Simulation summary

When Ga7As6P (I-4m2) is calculated with GGA-PBEsol, the c<sub>13</sub> is 50.67 GPa, the c<sub>33</sub> is 112.5 GPa, the c<sub>44</sub> is 56.29 GPa, the Poisson's ratio ν<sub>H</sub> in the Hill approximation is 0.242, the Vickers hardness predicted by an empirical model is 6.722 GPa and the longitudinal sound velocity v<sub>l</sub> (polycrystalline) is 5.033 km s⁻¹. We ran GGA-PBEsol on LaInS<sub>2</sub> (R-3m, #166) and found that its c<sub>13</sub> is 31.99 GPa, its c<sub>33</sub> is 65.29 GPa, its c<sub>44</sub> is 22.15 GPa, its Poisson's ratio ν<sub>H</sub> in the Hill approximation is 0.297, its longitudinal sound velocity v<sub>l</sub> (polycrystalline) is 3.853 km s⁻¹ and its polycrystalline transverse sound velocity is 2.071 km s⁻¹. We ran GGA-PBEsol on LaAuGe<sub>2</sub> (R-3m, #166) and found that its c<sub>13</sub> is 68.99 GPa, its c<sub>33</sub> is 106.0 GPa, its c<sub>44</sub> is 43.79 GPa, its orientationally averaged ρλ figure of merit is 31.47 10⁻¹⁶ Ω m², its basal-plane ρλ is 28.87 10⁻¹⁶ Ω m² and its bulk resistivity × MFP, c direction is 38.39 10⁻¹⁶ Ω m². We ran HSE on LaTlO3 (P63/mmc) and found that its c<sub>13</sub> is 108.9 GPa, its c<sub>33</sub> is 153.3 GPa, its c<sub>44</sub> is 54.11 GPa, its Poisson's ratio ν<sub>H</sub> in the Hill approximation is 0.344, its longitudinal sound velocity v<sub>l</sub> (polycrystalline) is 4.892 km s⁻¹ and its polycrystalline transverse sound velocity is 2.383 km s⁻¹. We ran HISS on AuMgCu2 (P4/mmm, tetragonal) and found that its c<sub>13</sub> is 81.97 GPa, its c<sub>33</sub> is 133.4 GPa, its c<sub>44</sub> is 54.85 GPa, its Poisson's ratio ν<sub>H</sub> in the Hill approximation is 0.323, its longitudinal sound velocity v<sub>l</sub> (polycrystalline) is 4.003 km s⁻¹ and its polycrystalline transverse sound velocity is 2.048 km s⁻¹. We ran rVV10 on ZrSn<sub>2</sub>S<sub>2</sub>Se<sub>4</sub> (P3m1, #156) and found that its c<sub>13</sub> is 15.64 GPa, its c<sub>33</sub> is 35.80 GPa, its c<sub>44</sub> is 8.31 GPa and its Poisson's ratio ν<sub>H</sub> in the Hill approximation is 0.274. We ran GGA-PBEsol on NbPd<sub>2</sub>Al (P4/mmm, #123) and found that its c<sub>13</sub> is 166.7 GPa, its c<sub>33</sub> is 259.3 GPa, its c<sub>44</sub> is 119.2 GPa, its Poisson's ratio ν<sub>H</sub> in the Hill approximation is 0.318, its longitudinal sound velocity v<sub>l</sub> (polycrystalline) is 5.702 km s⁻¹ and its polycrystalline transverse sound velocity is 2.945 km s⁻¹. When KNa<sub>2</sub>BiO<sub>4</sub> (I-42m, #121) is calculated with GGA-PBEsol, the c<sub>13</sub> is 25.65 GPa, the c<sub>33</sub> is 30.18 GPa, the c<sub>44</sub> is 14.73 GPa, the Poisson's ratio ν<sub>H</sub> in the Hill approximation is 0.331, the longitudinal sound velocity v<sub>l</sub> (polycrystalline) is 3.467 km s⁻¹ and the polycrystalline transverse sound velocity is 1.744 km s⁻¹.